Formula, Theory, Ti-C distance in the transition state (breaking bond) [Å], Magnitude of the transition state's imaginary frequency (rigid slab) [cm-1], Net Bader charge on the adsorbate in the transition state [e], Zero-point correction to the forward barrier [eV]
*Ti(C₂H₅)(CH₃)Cl₂ → *Ti(CH₃)Cl₂ + *C₂H₅ on the Al-terminated (110) facet of Al₃Ti, rev-vdW-DF2, 3.79, 86, -1.83, -0.07